Simulation summary

At the transition-state theory on HSE06-D3(BJ)//r²SCAN+rVV10 level, the etch step (*CH2)SiF3 + H2O(g) → *CH3 + SiF3(OH)(g) (H2O breaking the last Si-C back bond) on (101)-oriented α-cristobalite SiO₂ with 4.9 single surface silanol groups per square nanometer (lateral cell size: 1.63 nm²) (remark: r2SCAN+rVV10 missed its lab check on barriers) shows a log10 of the forward rate per vacant site (s⁻¹) from the gas at a reactant partial pressure of 1 Torr and 25 °C of -23.3, a log10 of the forward rate per vacant site (s⁻¹) from the gas at a reactant partial pressure of 1 Torr and 250 °C of -12.8, a log10 of the forward rate per vacant site (s⁻¹) from the gas at a reactant partial pressure of 1 Torr and 600 °C of -7.0, a log₁₀ of the surface reaction rate constant k (s⁻¹) from the adsorbed state at 25 °C of -21.9, a log₁₀ of the surface reaction rate constant k (s⁻¹) from the adsorbed state at 250 °C of -7.8 and a log₁₀ of the surface reaction rate constant k (s⁻¹) from the adsorbed state at 600 °C of -0.3.